Compound; Symmetry; System; Method; Result
HfTaNbZrO8; Cmm2; -; PET-OMat-S (machine-learned potential); lowest optical phonon at the zone centre (negative if imaginary) 72.83 cm⁻¹
Al2Li3; #166; biaxial ε∥ = +2%, (0001) plane; RPBE; "density of states within about 0.2 eV of the Fermi level 0.209 states/eV per atom; energy relative to the unstrained cell 4.508 meV/atom; mean in-plane stress, positive in tension 2.224 GPa"
Co3Li4Si; #155; -; DFT-PBE; "lattice constant a 6.964 Å; lattice constant c 14.50 Å"
ordered Sn0.5Si0.5O2; #5; -3% axial strain in the [001] direction; HSE06@PBE; theoretical band gap 4.7 eV
Zn2HgSeTe2; #156; biaxial ε∥ = +3%, (10-10) plane; DFT-r2SCAN; lowest optical phonon at the zone centre (negative if imaginary) 27.14 cm⁻¹
Ti4CN3; R-3m; -; DFT-r2SCAN; theoretical band gap 0.0 eV
Pt2SnS6; #162; +2% biaxial strain in (0001), no Poisson relaxation; GLLB-SC; theoretical band gap 1.3 eV
Fe3Ag2TeO8; P-1; -; PBE+U; formation energy -1.3 eV per atom